| crystal | symmetry | experiment | theory | remark | E_f [eV/atom] |
|---|---|---|---|---|---|
| rhombohedral Ni₃Sn₂Te₂ | R3̄m | - | r2SCAN | - | -0.04 |
| tetragonal TiRu₂Al | P4/mmm | - | PET-OMat-S (machine-learned potential) | - | -0.74 |
| orthorhombic MoAg₂ | Immm | - | PET-OMat-S (machine-learned potential) | - | 0.60 |
| HfVWC2 | R3m | - | PBE | - | -0.45 |
| rhombohedral ordered Zr₀.₅Ti₀.₅N | R3m | - | PBEsol | - | -1.50 |
| HfVNb2N4 | P-6m2 | - | PET-MAD-S 1.6 (machine-learned potential) | - | -1.42 |
| GaBP2 | P-4m2 | - | LDA | - | -0.19 |
| vacancy-ordered double perovskite cesium hexachlorotungstate(IV) | - | formation enthalpy = -1446 kJ/mol, or -1.665 eV/atom (298 K, combustion calorimetry) | r2SCAN | - | -1.60 |
| cubic ZrCu₂Zn | Fm3̄m | - | PBEsol | - | -0.24 |
| tetragonal In₂AlPAs₂ | I4̄m2 | - | PBE | - | -0.32 |
| Na2Li | I4/mcm | - | PBEsol | - | 0.05 |
| monoclinic Mg₆Bi₃Sb | Cm | - | PET-OMAD-S (machine-learned potential) | - | -0.27 |
| TiWTaAl | F-43m | - | PBEsol | - | -0.13 |
| antiperovskite Sr3NSb | Pm-3m | - | PBEsol | - | -1.00 |
| tetragonal Ta₂TiC₃ | I4/mmm | - | MACE-MPA-0 (machine-learned potential) | - | -0.78 |
| tetragonal Sc₂AlC₂ | I4/mmm | - | PBE | - | -0.49 |
| trigonal TiTaN | P3m1 | - | PBE | - | -1.29 |
| cubic perovskite RbZnF3 | Pm-3m | - | PBE | - | -2.56 |
| tetragonal ordered Sc₀.₅Al₀.₅N | P4/nmm | - | SCAN | doubtful: it includes the strain energy of another functional's geometry | -1.76 |
| TaSiAs | P4/nmm | - | PET-OMAD-S (machine-learned potential) | - | -0.59 |
| TaWMo2 | Cmm2 | - | LDA | doubtful: it includes the strain energy of another functional's geometry | -0.07 |
| tetragonal ordered Ti₀.₂₅Zr₀.₇₅N | P4/mmm | - | PBE | - | -1.71 |
| rhombohedral ZnCSe₃ | R3̄c | - | PBE | doubtful: it includes the strain energy of another functional's geometry | 0.25 |
| rock-salt HfC | Fm-3m | formation enthalpy = -219 kJ/mol, or -1.13 eV/atom (NaCl type) | PBE | - | -0.99 |